First-principles data

With DFT (r2SCAN), we obtain for La$_{2}$RuZnC in P4/mmm, No. 123 an electric field gradient V$_{zz}$ at La of -28.6 ×10²¹ V/m², a η$_{Q}$(La) of 0.39, a magnitude of C$_{Q}$(La) of 142 MHz, a maximum lanthanum nuclear quadrupole resonance (NQR) frequency of 30.1 MHz, an electric field gradient V$_{zz}$ at Ru of -27.6 ×10²¹ V/m² and a η$_{Q}$(Ru) of 0.00. Calculations on Y2Sc3Ga4 in P21/c with DFT (r2SCAN) yield an electric field gradient V$_{zz}$ at Y of 3.32 ×10²¹ V/m² and a η$_{Q}$(Y) of 0.33. Calculations on BaB$_{6}$ in Pm$\bar{3}$m, No. 221 with DFT (r2SCAN) yield an electric field gradient V$_{zz}$ at Ba of 0.00 ×10²¹ V/m², an electric field gradient V$_{zz}$ at B of -0.91 ×10²¹ V/m², a η$_{Q}$(B) of 0.00, a magnitude of C$_{Q}$(B) of 0.894 MHz and a maximum boron nuclear quadrupole resonance (NQR) frequency of 0.447 MHz. With DFT (r2SCAN), we obtain for Y$_{2}$Cu(SO$_{4}$)$_{2}$(TeO$_{3}$)$_{2}$ in P$\bar{1}$, No. 2 an electric field gradient V$_{zz}$ at Y of 3.27 ×10²¹ V/m², a η$_{Q}$(Y) of 0.81, an electric field gradient V$_{zz}$ at Cu of -16.4 ×10²¹ V/m², a η$_{Q}$(Cu) of 0.28, a magnitude of C$_{Q}$(Cu) of 87.4 MHz and a maximum copper nuclear quadrupole resonance (NQR) frequency of 44.3 MHz. Calculations on CdCr$_{2}$Se$_{3}$S in Imm2, No. 44 with DFT (r2SCAN) yield an electric field gradient V$_{zz}$ at S of 2.86 ×10²¹ V/m², a η$_{Q}$(S) of 0.07, a magnitude of C$_{Q}$(S) of 4.80 MHz and a maximum sulfur nuclear quadrupole resonance (NQR) frequency of 2.40 MHz. Calculations on BaNi$_{6}$P$_{2}$ in P4/mmm, No. 123 with DFT (r2SCAN) yield an electric field gradient V$_{zz}$ at Ba of -12.3 ×10²¹ V/m², a η$_{Q}$(Ba) of 0.00, a magnitude of C$_{Q}$(Ba) of 70.2 MHz, a maximum barium nuclear quadrupole resonance (NQR) frequency of 35.1 MHz, an electric field gradient V$_{zz}$ at P of 1.00 ×10²¹ V/m² and a η$_{Q}$(P) of 0.00. Calculations on K$_{3}$La$_{2}$YO$_{6}$ in C2/m, No. 12 with DFT (r2SCAN) yield an electric field gradient V$_{zz}$ at La of 19.9 ×10²¹ V/m², a η$_{Q}$(La) of 0.02, a magnitude of C$_{Q}$(La) of 98.9 MHz, a maximum lanthanum nuclear quadrupole resonance (NQR) frequency of 21.2 MHz, an electric field gradient V$_{zz}$ at Y of 6.67 ×10²¹ V/m² and a η$_{Q}$(Y) of 0.03. Calculations on La$_{6}$As$_{4}$P in Cmcm, No. 63 with r2SCAN+rVV10 yield an electric field gradient V$_{zz}$ at P of 2.88 ×10²¹ V/m² and a η$_{Q}$(P) of 0.34.